Computed values

BKMgO3 (No. 198) by r2SCAN => magnetization M 0.00 Bohr magnetons per atom
AsDy2Ga2 (No. 194) by r2SCAN (remark: 4f moments left out) => magnetization M 0.00 Bohr magnetons per atom
BaGa2Te4 (No. 82) by r2SCAN+rVV10 => magnetization M 0.00 Bohr magnetons per atom
Bi3Br7Te (No. 160) by HSE06+D3 => magnetization M 0.00 Bohr magnetons per atom
MgPdCd (Pnma) by r2SCAN => magnetization M 0.00 Bohr magnetons per atom
MgPtSn (No. 131) by r2SCAN => magnetization M 0.00 Bohr magnetons per atom
La2N3Rh (No. 71) by PBE => magnetization M 0.00 Bohr magnetons per atom
LuPt2B (P6222) by r2SCAN => magnetization M 0.00 Bohr magnetons per atom
O12P2PbSiSn4 (No. 4) by r2SCAN+rVV10 => magnetization M 0.00 Bohr magnetons per atom
AlInSe2 (No. 140) by r2SCAN+rVV10 => magnetization M 0.00 Bohr magnetons per atom
AcGaO3 (No. 140) by r2SCAN => magnetization M 0.00 Bohr magnetons per atom
CaZr2TiN4 (Cmmm) by r2SCAN => magnetization M 0.00 Bohr magnetons per atom